Simulation summary

PbGe3SSe3 (space group R3m) by DFT (PBEsol) => calculated energy band gap 0.48 eV
pyrochlore bismuth stannate, biaxially strained by +1.5% in the (001) plane by DFT (PBEsol) => V/N 13.9 Å³ per atom